According to DFT-r2SCAN, a Ga atom (bonded to 4 O; 3.76 Å from the defect) at interstitial H (charge -1; as a hydroxyl; nearest metals Ga at 2.4 Å, Ga at 2.5 Å, Ga at 2.6 Å, Ga at 3.1 Å and Ga at 3.2 Å) in a-Ga-Zn-O (cation ratio Ga:Zn = 5:1) (remark: not checked against measurements; a learned potential made the glass; metals trap two of the electrons; includes a lasting rearrangement of the glass; without the cell's charged background, about 0.2 eV higher per unit of positive charge; with the core hole its sign may differ) has a ΔEB(Ga 1s, initial state) with respect to the pristine-film Ga average of 0.28 eV and a defect-induced initial-state shift in the Ga 1s binding energy of the same atom of 0.01 eV.

At the DFT-r2SCAN level, a Ga atom (bonded to 5 O; 3.24 Å from the defect) at interstitial H (charge -1; as H on metal; nearest metals Ga at 1.7 Å, Ga at 1.8 Å, Ga at 2.7 Å, Ga at 3.2 Å and Ga at 3.2 Å) in a-In-Ga-O (cation ratio In:Ga = 1:5) (remark: not checked against measurements; a learned potential made the glass; usually not the lowest form at this charge; without the cell's charged background, about 0.2 eV higher per unit of positive charge; with the core hole its sign may differ) shows a ΔEB(Ga 1s, initial state) with respect to the pristine-film Ga average of -0.52 eV and a defect-induced initial-state shift in the Ga 1s binding energy of the same atom of -0.21 eV.

According to DFT-r2SCAN, a Ga atom (bonded to 4 O; 3.77 Å from the defect) at an O vacancy with one H 2.5 Å away (charge -1; as H on metal; the missing O was bonded to 3 Ga; the metals nearest to the vacant site are Ga at 1.1 Å, Ga at 1.6 Å, Ga at 2.5 Å, Ga at 3.1 Å and Ga at 3.4 Å) in amorphous Ga2O3 (remark: not checked against measurements; a learned potential made the glass; metals trap two of the electrons; without the cell's charged background, about 0.2 eV higher per unit of positive charge; with the core hole its sign may differ) has a ΔEB(Ga 1s, initial state) with respect to the pristine-film Ga average of -0.14 eV and a defect-induced initial-state shift in the Ga 1s binding energy of the same atom of -0.09 eV.

At the DFT-r2SCAN level, a Ga atom (bonded to 4 O; 3.36 Å from the defect) at interstitial H (charge -1; as H on metal; nearest metals Ga at 1.7 Å, In at 1.9 Å, In at 2.4 Å, Ga at 2.9 Å and Ga at 3.4 Å) in a-In-Ga-O (cation ratio In:Ga = 1:2) (remark: not checked against measurements; a learned potential made the glass; usually not the lowest form at this charge; without the cell's charged background, about 0.2 eV higher per unit of positive charge; with the core hole its sign may differ) shows a ΔEB(Ga 1s, initial state) with respect to the pristine-film Ga average of -0.02 eV and a defect-induced initial-state shift in the Ga 1s binding energy of the same atom of -0.32 eV.

According to DFT-r2SCAN, a Ga atom (bonded to 4 O; 3.95 Å from the defect) at interstitial H (charge -1; as a hydroxyl; nearest metals Ga at 2.5 Å, Zn at 2.5 Å, Ga at 2.5 Å, Ga at 2.7 Å and Ga at 2.8 Å) in amorphous Ga-Zn oxide (Ga:Zn = 2:1) (remark: not checked against measurements; a learned potential made the glass; metals trap two of the electrons; without the cell's charged background, about 0.2 eV higher per unit of positive charge; with the core hole its sign may differ) has a ΔEB(Ga 1s, initial state) with respect to the pristine-film Ga average of 0.18 eV and a defect-induced initial-state shift in the Ga 1s binding energy of the same atom of -0.07 eV.

According to DFT-r2SCAN, a Ga atom (neighbours O at 1.80, 1.82, 1.85 and 1.98 Å; nearest metal Ga at 2.72 Å; 2.71 Å from the defect) at an O vacancy (charge +2; the missing O was bonded to 2 Ga and 1 Zn; nearest metals Ga at 2.7 Å, Ga at 3.2 Å, Ga at 3.3 Å, Zn at 3.4 Å and Ga at 3.5 Å) in a-Ga-Zn-O (cation ratio Ga:Zn = 1:1) (remark: not checked against measurements; a learned potential made the glass; includes a lasting rearrangement of the glass; without the cell's charged background, about 0.2 eV higher per unit of positive charge; with the core hole its sign may differ) has a ΔEB(Ga 1s, initial state) with respect to the pristine-film Ga average of 0.61 eV and a defect-induced initial-state shift in the Ga 1s binding energy of the same atom of 0.36 eV.

At the DFT-r2SCAN level, a Ga atom (bonded to 4 O; 2.88 Å from the defect) at interstitial H (charge -1; as H on metal; nearest metals Ga at 1.6 Å, Ga at 2.7 Å, Ga at 2.9 Å, Zn at 3.2 Å and Zn at 3.4 Å) in amorphous InGaZnO_x (In/Ga/Zn molar ratio 1/2/1) (remark: not checked against measurements; a learned potential made the glass; usually not the lowest form at this charge; without the cell's charged background, about 0.2 eV higher per unit of positive charge; with the core hole its sign may differ) shows a ΔEB(Ga 1s, initial state) with respect to the pristine-film Ga average of 0.27 eV and a defect-induced initial-state shift in the Ga 1s binding energy of the same atom of 0.09 eV.

According to DFT-r2SCAN, a Ga atom (with a share of the trapped electrons; neighbours O at 1.86, 1.93 and 2.08 Å; nearest metal Ga at 2.42 Å; 3.12 Å from the defect) at an O vacancy holding one H (charge -1; as H on metal; the missing O was bonded to 2 Ga; nearest metals Ga at 1.9 Å, Ga at 2.3 Å, Zn at 2.6 Å, Ga at 2.9 Å and Zn at 3.0 Å) in amorphous InGaZnO_x (In/Ga/Zn molar ratio 1/4/1) (remark: not checked against measurements; a learned potential made the glass; metals trap two of the electrons, and in HSE06 such forms are almost never as stable as charge +1; without the cell's charged background, about 0.2 eV higher per unit of positive charge; with the core hole its sign may differ) has a ΔEB(Ga 1s, initial state) with respect to the pristine-film Ga average of 0.25 eV and a defect-induced initial-state shift in the Ga 1s binding energy of the same atom of -0.45 eV.

According to DFT-r2SCAN, a Ga atom (bonded to 4 O; to 5 O without the defect; 2.29 Å from the defect) at an O vacancy holding one H (charge +1; as H on metal; the missing O was bonded to 3 In and 1 Ga; nearest metals In at 2.2 Å, In at 2.2 Å, In at 2.2 Å, Ga at 2.3 Å and Ga at 4.0 Å) in a-In-Ga-O (cation ratio In:Ga = 2:1) (remark: not checked against measurements; a learned potential made the glass; without the cell's charged background, about 0.2 eV higher per unit of positive charge; with the core hole its sign may differ) has a ΔEB(Ga 1s, initial state) with respect to the pristine-film Ga average of 0.13 eV and a defect-induced initial-state shift in the Ga 1s binding energy of the same atom of 0.05 eV.

According to DFT-r2SCAN, a Ga atom (bonded to 4 O; to 5 O without the defect; 2.57 Å from the defect) at interstitial H (charge +1; as a hydroxyl; nearest metals Ga at 2.6 Å, Zn at 2.6 Å, In at 2.7 Å, In at 2.7 Å and In at 2.7 Å) in amorphous InGaZnO_x (In/Ga/Zn molar ratio 2/3/1) (remark: not checked against measurements; a learned potential made the glass; the structure isn't a minimum in HSE06; includes a lasting rearrangement of the glass; without the cell's charged background, about 0.2 eV higher per unit of positive charge; with the core hole its sign may differ) has a ΔEB(Ga 1s, initial state) with respect to the pristine-film Ga average of 0.25 eV and a defect-induced initial-state shift in the Ga 1s binding energy of the same atom of -0.29 eV.

According to DFT-r2SCAN, a Ga atom (bonded to 4 O; 2.86 Å from the defect) at interstitial H (charge -1; as a hydroxyl; nearest metals Zn at 2.6 Å, Zn at 2.7 Å, Ga at 2.7 Å, In at 2.8 Å and Ga at 2.9 Å) in amorphous InGaZnO_x (In/Ga/Zn molar ratio 1/3/2) (remark: not checked against measurements; a learned potential made the glass; metals trap two of the electrons, and in HSE06 such forms are almost never as stable as charge +1; without the cell's charged background, about 0.2 eV higher per unit of positive charge; with the core hole its sign may differ) has a ΔEB(Ga 1s, initial state) with respect to the pristine-film Ga average of 0.13 eV and a defect-induced initial-state shift in the Ga 1s binding energy of the same atom of 0.02 eV.

According to DFT-r2SCAN, a Ga atom (bonded to 5 O; 2.63 Å from the defect) at an O vacancy holding one H (charge +1; as H on metal; the missing O was bonded to 2 In and 2 Ga; nearest metals Ga at 1.6 Å, In at 2.2 Å, In at 2.3 Å, Ga at 2.6 Å and Ga at 3.6 Å) in a-In-Ga-O (cation ratio In:Ga = 1:1) (remark: not checked against measurements; a learned potential made the glass; without the cell's charged background, about 0.2 eV higher per unit of positive charge; with the core hole its sign may differ) has a ΔEB(Ga 1s, initial state) with respect to the pristine-film Ga average of 0.49 eV and a defect-induced initial-state shift in the Ga 1s binding energy of the same atom of 0.34 eV.

At the DFT-r2SCAN level, a Ga atom (bonded to 4 O; 3.38 Å from the defect) at an O vacancy with one H 2.8 Å away (charge -1; as H on metal; the missing O was bonded to 2 In, 1 Ga and 1 Zn; the metals nearest to the vacant site are In at 1.5 Å, In at 2.1 Å, Zn at 2.2 Å, Ga at 2.2 Å and Ga at 3.4 Å) in amorphous InGaZnO_x (In/Ga/Zn molar ratio 3/1/2) (remark: not checked against measurements; a learned potential made the glass; metals trap two of the electrons, and in HSE06 such forms are almost never as stable as charge +1; without the cell's charged background, about 0.2 eV higher per unit of positive charge; with the core hole its sign may differ) shows a ΔEB(Ga 1s, initial state) with respect to the pristine-film Ga average of 0.44 eV and a defect-induced initial-state shift in the Ga 1s binding energy of the same atom of 0.10 eV.

According to DFT-r2SCAN, a Ga atom (bonded to 4 O; 3.23 Å from the defect) at an O vacancy holding two H (charge 0; as two H on metals; the missing O was bonded to 3 In and 1 Zn; nearest metals In at 2.0 Å, Zn at 2.1 Å, In at 2.2 Å, In at 2.3 Å and Zn at 3.6 Å) in amorphous InGaZnO_x (In/Ga/Zn molar ratio 2/1/2) (remark: not checked against measurements; a learned potential made the glass; with the core hole its sign may differ) has a ΔEB(Ga 1s, initial state) with respect to the pristine-film Ga average of -0.04 eV and a defect-induced initial-state shift in the Ga 1s binding energy of the same atom of -0.12 eV.

At the DFT-r2SCAN level, a Ga atom (bonded to 4 O; 1.76 Å from the defect) at an O vacancy (charge +2; the missing O was bonded to 1 Ga and 3 Zn; nearest metals Ga at 1.8 Å, Zn at 2.2 Å, Zn at 2.3 Å, Zn at 2.3 Å and Zn at 3.1 Å) in a-Ga-Zn-O (cation ratio Ga:Zn = 1:2) (remark: not checked against measurements; a learned potential made the glass; without the cell's charged background, about 0.2 eV higher per unit of positive charge; with the core hole its sign may differ) shows a ΔEB(Ga 1s, initial state) with respect to the pristine-film Ga average of -0.02 eV and a defect-induced initial-state shift in the Ga 1s binding energy of the same atom of 0.65 eV.

According to DFT-r2SCAN, a Ga atom (bonded to 5 O; 3.43 Å from the defect) at interstitial H (charge +1; as a hydroxyl; nearest metals Zn at 2.4 Å, Zn at 2.4 Å, Zn at 2.5 Å, In at 2.8 Å and Ga at 2.8 Å) in amorphous In-Ga-Zn oxide (In:Ga:Zn = 1:3:6) (remark: not checked against measurements; a learned potential made the glass; includes a lasting rearrangement of the glass; without the cell's charged background, about 0.2 eV higher per unit of positive charge; with the core hole its sign may differ) has a ΔEB(Ga 1s, initial state) with respect to the pristine-film Ga average of -0.17 eV and a defect-induced initial-state shift in the Ga 1s binding energy of the same atom of 0.17 eV.

According to DFT-r2SCAN, a Ga atom (neighbours O at 1.85, 1.87, 1.99 and 2.26 Å; H at 1.57 Å; nearest metal Ga at 3.12 Å; 1.57 Å from the defect) at an O vacancy holding one H (charge -1; as H on metal; the missing O was bonded to 1 In, 2 Ga and 1 Zn; nearest metals Ga at 1.8 Å, Ga at 2.2 Å, In at 2.5 Å, Ga at 3.0 Å and Zn at 3.2 Å) in amorphous InGaZnO_x (In/Ga/Zn molar ratio 3/2/1) (remark: not checked against measurements; a learned potential made the glass; it may ionize in a larger cell; metals trap two of the electrons, and in HSE06 such forms are almost never as stable as charge +1; includes a lasting rearrangement of the glass; without the cell's charged background, about 0.2 eV higher per unit of positive charge; with the core hole its sign may differ) has a ΔEB(Ga 1s, initial state) with respect to the pristine-film Ga average of 0.17 eV and a defect-induced initial-state shift in the Ga 1s binding energy of the same atom of 0.10 eV.

According to DFT-r2SCAN, a Ga atom (bonded to 3 O; to 4 O without the defect; 1.34 Å from the defect) at an O vacancy with one H 3.6 Å away (charge -1; as H on metal; the missing O was bonded to 1 In, 2 Ga and 1 Zn; the metals nearest to the vacant site are Ga at 1.3 Å, In at 1.7 Å, Zn at 2.7 Å, Ga at 3.1 Å and Zn at 3.3 Å) in amorphous In-Ga-Zn oxide (In:Ga:Zn = 2:1:3) (remark: not checked against measurements; a learned potential made the glass; metals trap two of the electrons, and in HSE06 such forms are almost never as stable as charge +1; without the cell's charged background, about 0.2 eV higher per unit of positive charge; with the core hole its sign may differ) has a ΔEB(Ga 1s, initial state) with respect to the pristine-film Ga average of 0.26 eV and a defect-induced initial-state shift in the Ga 1s binding energy of the same atom of 0.11 eV.

At the DFT-r2SCAN level, a Ga atom (bonded to 4 O; to 5 O without the defect; 3.69 Å from the defect) at interstitial H (charge -1; as H on metal; nearest metals In at 1.8 Å, Ga at 2.1 Å, In at 2.7 Å, In at 2.9 Å and In at 3.3 Å) in a-In-Ga-O (cation ratio In:Ga = 3:1) (remark: not checked against measurements; a learned potential made the glass; usually not the lowest form at this charge; without the cell's charged background, about 0.2 eV higher per unit of positive charge; with the core hole its sign may differ) shows a ΔEB(Ga 1s, initial state) with respect to the pristine-film Ga average of 0.11 eV and a defect-induced initial-state shift in the Ga 1s binding energy of the same atom of 0.09 eV.

According to DFT-r2SCAN, a Ga atom (bonded to 4 O; 3.12 Å from the defect) at interstitial H (charge +1; as a hydroxyl; nearest metals Zn at 2.3 Å, In at 2.6 Å, In at 2.6 Å, In at 2.6 Å and In at 3.0 Å) in amorphous InGaZnO_x (In/Ga/Zn molar ratio 3/1/1) (remark: not checked against measurements; a learned potential made the glass; the structure isn't a minimum in HSE06; includes a lasting rearrangement of the glass; without the cell's charged background, about 0.2 eV higher per unit of positive charge; with the core hole its sign may differ) has a ΔEB(Ga 1s, initial state) with respect to the pristine-film Ga average of 0.34 eV and a defect-induced initial-state shift in the Ga 1s binding energy of the same atom of -0.24 eV.